Simulation summary

crystal, method, remark, result
amorphous Hf54Zr20Y15Si11 oxynitride with 35% N, r2SCAN+rVV10, a learned potential made the glass, mass density 7.592 g/cm^3; modulus of elasticity 150 GPa; mean number of nearest neighbours around a cation 5.85; average bond length d_avg 2.134 Å; ΔEf -2.92 eV per atom
amorphous Ge42Sb24Se23Te11, r2SCAN+rVV10, a learned potential made the glass, mass density 5.362 g/cm^3; modulus of elasticity 37.2 GPa; average coordination number Z 3.15; average bond length d_avg 2.611 Å; ΔEf 0.0118 eV per atom
amorphous CoNbB (atomic ratio Co:Nb:B = 60:14:26), r²SCAN, a learned potential made the glass, mass density 8.228 g/cm^3; average coordination number Z 11.8; average bond length d_avg 2.433 Å; ΔEf -0.0699 eV per atom
amorphous Ge21.5Zr7.1Hf3Bi2O66.3, r2SCAN+rVV10, a learned potential made the glass, mass density 4.885 g/cm^3; modulus of elasticity 69.9 GPa; mean number of nearest neighbours around a cation 4.86; average bond length d_avg 1.930 Å; ΔEf -2.28 eV per atom
amorphous CoTaGe (atomic ratio Co:Ta:Ge = 77:17:6), r²SCAN, a learned potential made the glass, mass density 10.96 g/cm^3; average coordination number Z 12.5; average bond length d_avg 2.590 Å; ΔEf 0.0417 eV per atom
amorphous Fe57Co33B10, r²SCAN, a learned potential made the glass, mass density 7.867 g/cm^3; average coordination number Z 12.5; average bond length d_avg 2.513 Å; ΔEf 0.0496 eV per atom
amorphous Sn21.4Zn14.5Zr2.3O61.8, r2SCAN+rVV10, a learned potential made the glass, mass density 6.280 g/cm^3; modulus of elasticity 126 GPa; mean number of nearest neighbours around a cation 5.42; average bond length d_avg 2.054 Å; ΔEf -1.84 eV per atom
amorphous Zn32.7Hf8.5In3.6O55.2, r2SCAN+rVV10, a learned potential made the glass, mass density 6.608 g/cm^3; modulus of elasticity 92.3 GPa; mean number of nearest neighbours around a cation 4.60; average bond length d_avg 2.026 Å; ΔEf -2.08 eV per atom